densified amorphous SiO2, reaction Si-O + NH3 → Si-NH2 + H-O of one molecule with one Si-O bond, at one 1.62 Å bond picked as typical, with the attacked Si bonded to 4 O, and the leaving O to 2 Si at an angle of 137° to the bond
functional: r2SCAN on r2SCAN+rVV10 geometries
remark: barely checked against measurements; the glass is a bond-switching model; probably about 0.2 eV too low, to judge by coupled cluster on molecules; the attacked bond doesn't fully break
ΔE‡ (relative to the separated gas molecule and glass): 2.61 eV

amorphous hydrogenated silicon-rich nitride (SiN:H) with 13 atomic percent hydrogen (simulation cell Si₅₂N₅₆H₁₆), reaction Si-Si + H2 → Si-H + H-Si of one molecule with one Si-Si bond, Si–Si scission at a site chosen as representative, 2.43 Å bond, target Si bound to 1 H, 2 N and 1 Si, leaving-group Si to 3 N and 1 Si at 91°, 98° and 145° to the cleaved bond
functional: r2SCAN on r2SCAN+rVV10 geometries
remark: barely checked against measurements; the glass is a bond-switching model; other bonds change too; probably about 0.2 eV too low, to judge by coupled cluster on molecules
ΔE‡ (relative to the separated gas molecule and glass): 2.34 eV
transition-state energy above the molecule's lowest state beside the bond: 2.30 eV

amorphous SiOCN with 11 at.% H (Si₄₀O₄₀N₁₈C₁₀H₁₄ model), reaction Si-C + HCl → Si-Cl + H-C of one molecule with one Si-C bond, average of 3 typical bonds
functional: PBE0-D3(BJ) on r2SCAN+rVV10 geometries
remark: barely checked against measurements; the glass is a bond-switching model; probably about 0.2 eV too low, to judge by coupled cluster on molecules; many such bonds gave no path; at some sites a higher saddle may lie on the way
ΔE‡ (relative to the separated gas molecule and glass): 1.64 eV
transition-state energy above the molecule's lowest state beside the bond: 2.11 eV

Si₄₆N₃₂C₂₆H₂₈ model of a-SiCN:H at 21 at% H, reaction Si-H + H2 → Si-H + H2 of one molecule with one Si-H bond, one typical site, r(Si–H) = 1.46 Å, CN of attacked Si = 1 H + 3 N, CN of leaving H = 1 Si
functional: r2SCAN+rVV10
remark: barely checked against measurements; the glass is a bond-switching model; other bonds change too; this glass's gap and easiest reactions may be those of defects; probably about 0.2 eV too low, to judge by coupled cluster on molecules
ΔE‡ (relative to the separated gas molecule and glass): 2.44 eV
transition-state energy above the molecule's lowest state beside the bond: 2.33 eV